HSE12+SOC gives MgYCuAsP (space group Cm) (remark: doubtful) an electron effective mass of 0.45 m₀. r2SCAN+rVV10 gives InGaAl2Sb3As (space group Cm) an electron effective mass of 0.13 m₀. optB88-vdW gives As1 B1 In1 N1 (space group Amm2) an electron effective mass of 0.18 m₀. r2SCAN gives F5 Fr1 Pb2 (space group I4/mmm) an electron effective mass of 0.42 m₀. mBJ gives CuInSiSe4 (space group I-4) an electron effective mass of 0.25 m₀. r2SCAN+D3(BJ)-ATM predicts that In4 Mg1 O8 Zn1 (space group R3m) has an electron effective mass of 0.23 m₀. rev-vdW-DF2 gives Ba1 Bi1 Li1 (space group P-6m2) an electron effective mass of 0.07 m₀. r2SCAN gives CsBeAs (space group P-6m2) (remark: doubtful) an electron effective mass of 0.35 m₀.